Pd3Au [I4/mmm], neutral Au-on-Pd antisite (site 2 of 2), 32-atom cell by DFT (PBEsol) → density of states within about 0.4 eV of the Fermi level 1.415 states/eV per atom
monoclinic GaAlCs2H4 [Pm] by r2SCAN meta-GGA (remark: doubtful) → mean distance to the nearest neighbour 1.991 Å, mean distance from Ga to its 2 nearest neighbours 1.649 Å
Co3Al4 [R-3m] by PET-OMat-S (machine-learned potential) (remark: without LO-TO splitting) → top optical phonon 367 cm-1
tetragonal dimanganese boride [I4/mcm], cobalt dopant on a manganese site, 1/16 substitution by HISS (remark: doubtful) → net spin moment of the cell 43.84 μB